When the dissociative attachment process e + SiOF → F + SiO⁻ in the gas phase is calculated with CCSD(T)//ωB97X-D3(BJ) (remark: not checked against measurements), the reaction threshold energy from thermochemistry at 0 K is 3.46 eV.
When the metal atom (of those within 4 Å) whose 1s level changes most at interstitial H (charge +1) in amorphous In-Ga-Zn-O (In:Ga:Zn = 4:1:1) is calculated with LAK on r²SCAN geometries (remark: such values missed their lab check, which had only other elements; a learned potential made the glass; some sites aren't minima in HSE06; some sites include a lasting rearrangement of the glass), the 13-site mean of the magnitude of C_Q = eQV_zz/h for In-115 where the atom in question is In is 201 MHz, the ¹¹⁵In C_Q magnitude (min. of 13 In sites) is 79 MHz, the ¹¹⁵In C_Q magnitude (max. of 13 In sites) is 317 MHz, the variability (1 SD) in the magnitude of the ¹¹⁵In QCC (C_Q) across 13 In-occupied sites is 80 MHz, the ¹¹⁵In NMR quadrupolar coupling magnitude abs(C_Q), averaged over the 6 sites with 5 In–O bonds each is 234 MHz and the ¹¹⁵In NMR quadrupolar coupling magnitude abs(C_Q), averaged over the 7 sites with 6 In–O bonds each is 173 MHz.
We ran rev-vdW-DF2 on *C2H5 → *CH3CH + *H on Al3Ti(110) (Al-terminated) (remark: not checked against measurements) and found that its ΔE_rxn (species adsorbed separately) is 0.23 eV.
When tungsten-doped In2O3 (Ia-3) with [W_In] = 1.9×10²¹ cm⁻³ (6.25% of that sublattice) (neutral dopant in a periodic supercell, site coordinated by 6 O, undoped r2SCAN lattice parameters, site symmetry 2, without SOC) is calculated with HSE06 on r²SCAN geometries (remark: not checked against measurements; another form is close in energy, and other methods may prefer it; one dopant per cell can't show mixed charge states), the free electrons per dopant is 1.
When H diffusion into the W(110) surface (the most weakly bound atom of an adsorbed layer of 15.8 H atoms/nm² (9 per cell), with the others left on the surface, from its most stable site on the surface to that up to 2.15 Å deep, no tunneling) is calculated with rev-vdW-DF2 + harmonic transition-state theory (remark: not checked against measurements; rough, as the saddle is mainly a motion of other atoms; the saddle leads to a state with another adatom moved), the decadic logarithm of the 200 °C rate coefficient in s⁻¹ is -0.3, the decadic logarithm of the 300 °C rate coefficient in s⁻¹ is 2.1 and the decadic logarithm of the 400 °C rate coefficient in s⁻¹ is 3.7.
When WO2Cl2(g) + 5 SiH4(g) → WSi2(s) + SiCl2(g) + 2 SiO(g) + 10 H2(g) is calculated with RPBE//rev-vdW-DF2 (remark: this method missed its lab check, putting depositions too far uphill), the ΔEel for the reaction is 2.70 eV, the Gibbs free energy of reaction at 200 °C and 1 bar partial pressure of each gas is -1.56 eV, the Gibbs free energy of reaction at 300 °C and 1 bar partial pressure of each gas is -2.36 eV and the Gibbs free energy of reaction at 400 °C and 1 bar partial pressure of each gas is -3.18 eV.
We ran HSE06 on r²SCAN geometries on an O atom (neighbours Ga at 1.84 Å (which has 3 O), Ga at 1.86 Å (4 O), Zn at 1.97 Å (4 O); 2.79 Å from the defect) at an O vacancy (charge +1; the missing O was bonded to 2 Ga and 1 Zn; nearest metals Ga at 1.6 Å, Zn at 2.0 Å, Ga at 2.5 Å, Zn at 2.9 Å and Ga at 3.1 Å) in amorphous gallium-zinc oxide (2:1 Ga:Zn) (remark: not checked against measurements; a learned potential made the glass; this form is never the stable one in HSE06) and found that its ¹⁷O Fermi contact term is -60.1 MHz, its ¹⁷O hyperfine coupling Axx (smallest-magnitude principal value) is -50.7 MHz, its principal ¹⁷O hyperfine coupling constant of intermediate magnitude is -51.5 MHz and its oxygen-17 principal hyperfine parameter A of largest magnitude is -78.2 MHz.
When interstitial Co in diamond cubic Si in Fd-3m (charge +1, spin 1, about Td symmetry, nucleus: Si with 4 Si at 2.35 to 2.39 Å and 1 Co at 2.43 Å, 2.43 Å from the atom with the most spin, mean of 4 alike) is calculated with DD-PBE0 on HSE06 geometries (remark: the isotropic part lacks core polarization), the ²⁹Si a_iso is -4.98 MHz and the b(²⁹Si) (A∥ = a + 2b) is 1.70 MHz.
We ran r²SCAN molecular dynamics on the oxygen recoil atom in aluminum(III) oxide (Al2O3) (corundum-type, 4-fold Al coordination, 190-atom cell, T = 0 K, single 24.8 eV recoil event along [-0.77 -0.23 1 0.05], 53° from the vector to a bonded neighbor, aimed to pass 0.6 Å from the O atom 2.5 Å ahead) and found that its E_pot(t = 27.83 fs) − E_pot(perfect crystal) is 17.26 eV, its E_pot(t = 42.07 fs) − E_pot(perfect crystal) is 18.92 eV, its E_pot(t = 63.65 fs) − E_pot(perfect crystal) is 19.45 eV, its E_pot(t = 92.97 fs) − E_pot(perfect crystal) is 17.88 eV, its E_pot(t = 139.11 fs) − E_pot(perfect crystal) is 17.34 eV and its E_pot(t = 210.23 fs) − E_pot(perfect crystal) is 15.64 eV.
When gas-phase negative ion formation via e⁻ + CHFI2 → CFI2 + H⁻ is calculated with CCSD(T)//ωB97X-D3(BJ) (remark: not checked against measurements), the reaction threshold energy from thermochemistry at 0 K is 3.28 eV.
When the first intermediate in the aqueous cleavage of the Si-H bond of Si(OSiH3)3-H (a cluster model of silicon's native oxide) by NH2O⁻ (3 further explicit waters, etchant at 1 mol/L, associative path; at this point: adduct) is calculated with B3LYP-D4/C-PCM, the silicon–hydrogen separation along the bond to the leaving group is 1.490 Å.
When gas-phase negative ion formation via e⁻ + MoF2(OH) → MoF(OH) + F⁻ is calculated with B2GP-PLYP-D3(BJ)//ωB97X-D3(BJ) (remark: not checked against measurements), the reaction threshold energy from thermochemistry at 0 K is 2.14 eV.
We ran r²SCAN+rVV10 on the reaction H2 → H* + H* on amorphous MoO3 with 4.1 OH per nm² (a model of molybdenum's native oxide) (1.46 nm² cell) (remark: one patch of a glass that a learned potential made) and found that its dTS(H–O) of the bond formed in the reaction is 1.20 Å, its dTS(H–Mo) of the bond formed in the reaction is 1.90 Å, its transition-state distance of the cleaved H-H bond is 1.00 Å and its lower bound on the saddle-point imaginary frequency is 727 cm-1.
When the gas-phase dissociative electron attachment e⁻ + GeF4(OH2) → GeF3(OH2)⁻ (as loosely held pieces) + F is calculated with PBE0-D3(BJ)//ωB97X-D3(BJ) (remark: not checked against measurements), the reaction threshold energy from thermochemistry at 0 K is 1.16 eV.
We ran r2SCAN on Sn at the symmetric Σ5 (310)[001] tilt GB in Mo (bcc) (solute coverage 1.27 atoms/nm²) (remark: this method missed its lab check) and found that its segregation energy at the most stable site, relative to the most stable site in bulk Mo (negative = bound) is -0.65 eV.
When thermal ALD of Ir on Ir(111) using Ir(acac)3 and Zn(C2H5)2 (doses: 10 Pa for 2 s then 100 Pa for 10 s, with 5 s purges, acac: acetylacetonate) is calculated with a mean-field microkinetic model on r²SCAN+rVV10//rev-vdW-DF2 (worse than guessing on published processes) (remark: this model missed its lab check; the model has no sink for the precursor's carbon, so any that stays limits growth; the cycles deposit an excess of the co-reactant's metal, with solid C favoured; the co-reactant alone keeps depositing its own metal), the net growth per cycle (GPC) of Ir at 100 °C is 0.00 atoms/nm².